GaN (P63mc) with F on 2.78% of the N sites (1.2×10²¹ cm⁻³), periodic array of neutral dopants, at the undoped r2SCAN lattice, site symmetry m / r²SCAN (remark: not checked against measurements; another form is close in energy, and other methods may prefer it) / mean nearest-neighbor distance of F: 2.238 Å / shortest nearest-neighbor distance of F: 1.919 Å / longest nearest-neighbor distance of F: 2.863 Å / displacement of F from the lattice site: 1.10 Å / mean nearest-neighbor distance of the replaced atom in the undoped host: 1.948 Å / mean linear lattice strain if the cell were freed: 0.194 %